DFT results

Within sX-LDA, CdAs2 [I4_122, No. 98] ((110) plane strained biaxially by +2%, remaining dimensions unchanged) is found to have a calculated minimum direct band gap of 1.069 eV and an optical transition energy (median) of 3.169 eV.

Y4In2O [P2_1/m, No. 11] (+2% equibiaxial strain in (001)) was studied in r2SCAN, where its distance from Y to its farthest first-shell neighbor equals 2.225 angstrom and its (001) out-of-plane strain equals -1.718 %.

Within HSE06, PbZrSi2O7 [C2, No. 5] is found to have an enthalpy of formation of -2.81 eV per atom.

TaRh [R-3m, No. 166] was studied in HSE06, where its calculated energy gap equals 0.00 eV. In the lab, TaRh (phase not stated) shows a band gap of 0 eV (a metal, no gap).

Within PBEsol, Bi2TaPO8 [P2/c, No. 13] is found to have an atomic volume of 14.3 A^3/atom.

Within MGGAC, Ta3W [Immm, No. 71] (shear strain of +3.6% between the [100] and [010] directions) is found to have a D(E) averaged from about 0.2 eV below to about 0.2 eV above EF of 0.868 states/eV per atom and an average Fermi velocity of 5.066 10⁵ m/s.

Cd2Ta2O7 [C2/m, No. 12] was studied in PBEsol, where its calculated energy gap equals 3.11 eV. Measurements on Cd2Ta2O7 (Fd-3m) find a band gap of 3.35 eV.

V7Sn [I4/mmm, No. 139] was studied in PBEsol, where its unit cell dimension a equals 4.260 angstrom, its c-axis length equals 12.25 angstrom, its crystal density equals 7.100 g/cm³ and its average distance from each atom to its closest neighbor equals 2.568 angstrom.

Pt7Ni3 [C2/m] (spins ferromagnetic) was studied in PBEsol, where its magnetic moment per atom equals 0.30 μB/atom.

Hf4Se5S3 [Pm, No. 6] was studied in r2SCAN+D3(BJ), where its enthalpy of formation equals -1.67 eV per atom.

Within r2SCAN, Mg2LaZnSb3 [P6_3/mmc, No. 194] is found to have a calculated energy gap of 0.59 eV.

Within r2SCAN+rVV10, Sn4AtI7 [Cm, No. 8] is found to have an effective mass of electrons of 0.31 m_e.

BiFeO3 [P4mm, No. 99] was studied in rev-vdW-DF2, where its enthalpy of formation equals -1.38 eV per atom.

Within GFN1-xTB (tight binding), Ti7C2N5 [C2/m, No. 12] is found to have an atomic volume of 9.4 A^3/atom.

FePt3Cd2 [P4/mmm] was studied in r2SCAN, where its D(E) averaged from about 0.2 eV below to about 0.2 eV above EF equals 0.344 states/eV per atom, its DOS spin polarization near EF equals -34.65 % and its largest atomic spin magnetic moment equals 3.432 μ_B.

Cr3IrN [Pm-3m, No. 221] was studied in PET-OMat-S (machine-learned potential), where its G_VRH equals 131.2 GPa, its modulus of elasticity (Hill average) equals 330.4 GPa, its C11 equals 452.2 GPa, its C12 equals 116.2 GPa, its C44 equals 111.2 GPa and its νH equals 0.259.

Y6Au4AlGa [Fmmm] was studied in r2SCAN+D3(BJ)-ATM, where its atomic volume equals 22.9 A^3/atom.

Within HSE06, Sr3MoO6 [C2/m, No. 12] (-2.25% [010] uniaxial strain) is found to have a distance from Mo to its farthest first-shell neighbor of 1.923 angstrom and a mean lateral strain ε_lat of 0.636 %.

2H-CuCrO2 (magnetic configuration: parallel) was studied in DD-PBE0, where its magnetic moment per atom equals 0.75 μB/atom.

Fe2NiB2 [P4/mbm, No. 127] was studied in LDA, where its magnetic moment per atom equals 0.40 μB/atom.

C6H8Al2O4 [P-1, No. 2] (+2% [001] uniaxial strain) was studied in rVV10, where its distance from H to its farthest first-shell neighbor equals 1.097 angstrom and its mean lateral strain ε_lat equals -0.684 %.

CsK2InBr4 [I4/mmm, No. 139] (pressurized to 4 GPa) was studied in HSE06, where its calculated energy gap equals 2.72 eV.

Within PBEsol, Pd6NiBi [P4/mmm, No. 123] (+1% [001] uniaxial strain) is found to have a magnetic moment per atom of 0.16 μB/atom.

Pd2Ge3 [P6_3/mmc, No. 194] was studied in r2SCAN, where its atomic volume equals 17.6 A^3/atom.